We ran DFT (r2SCAN) on Sr5C2Te (P-6m2) and found that its enthalpy of formation is -0.36 eV atom⁻¹.
We ran hybrid DFT (HSE06) on CdInLiTe₄Zn (I4̄) and found that its enthalpy of formation is -0.69 eV atom⁻¹.
We ran r2SCAN+rVV10 on LaO₆SnTa (P4/mmm) and found that its enthalpy of formation is -2.90 eV atom⁻¹.
When LaMnNi₂ (P6₃/mmc) is calculated with DFT (r2SCAN), the enthalpy of formation is -0.24 eV atom⁻¹.
When BNiTa (P6̄2m) is calculated with DFT (r2SCAN), the enthalpy of formation is -0.60 eV atom⁻¹.
We ran DFT (r2SCAN) on GaNbO₆Ru (P2₁/c) (without spin polarization) and found that its enthalpy of formation is -1.99 eV atom⁻¹.
When Fe3Zn3As4 (Pmmn) is calculated with r2SCAN+rVV10, the enthalpy of formation is -0.07 eV atom⁻¹.
We ran r2SCAN+rVV10 on CrCuPt₃S₅ (P3m1) and found that its enthalpy of formation is -0.34 eV atom⁻¹.
We ran r2SCAN+U on Li₅Ni₂O₁₀RuSc₂ (C2) and found that its enthalpy of formation is -2.29 eV atom⁻¹.
When F₄SV₂ (P4/nmm) is calculated with DFT (r2SCAN), the enthalpy of formation is -2.62 eV atom⁻¹.
We ran DFT (r2SCAN) on AsGaMn₂Ni₂ (P2₁/m) and found that its enthalpy of formation is -0.35 eV atom⁻¹.
We ran DFT (r2SCAN) on Ba2SiSb6 (C2/c) and found that its enthalpy of formation is -0.56 eV atom⁻¹.
We ran DFT (r2SCAN) on C₂MoSi (P6₃mc) and found that its enthalpy of formation is 0.14 eV atom⁻¹.
We ran DFT (r2SCAN) on HfLa₃O₁₂SrY₃ (P1) and found that its enthalpy of formation is -3.72 eV atom⁻¹.
When OZr₃ (R3̄c) is calculated with DFT (r2SCAN), the enthalpy of formation is -1.52 eV atom⁻¹.
We ran DFT (r2SCAN) on MgBeC (P4/nmm) and found that its enthalpy of formation is 0.04 eV atom⁻¹.
We ran DFT (r2SCAN) on Cu₂Ga₂O₅ (P4/mmm) and found that its enthalpy of formation is -1.30 eV atom⁻¹.
When O₆SbScTi (P4₂nm) is calculated with r2SCAN+rVV10, the enthalpy of formation is -2.86 eV atom⁻¹.
We ran r2SCAN+rVV10 on NbNi3P3 (Cmcm) and found that its enthalpy of formation is -0.54 eV atom⁻¹.
When SnWO3 (P21/c) is calculated with r2SCAN+rVV10, the enthalpy of formation is -1.84 eV atom⁻¹.
We ran hybrid DFT (HSE06) on BiPuO4 (R-3m) and found that its enthalpy of formation is -2.10 eV atom⁻¹.
We ran r2SCAN+U on BMnMoO₄ (Pnma) and found that its enthalpy of formation is -2.22 eV atom⁻¹.
When N₆NbTi₄W (Cm) is calculated with DFT (r2SCAN), the enthalpy of formation is -1.49 eV atom⁻¹.
We ran DFT (r2SCAN) on NbSi₂Zr (Pmn2₁) and found that its enthalpy of formation is -0.78 eV atom⁻¹.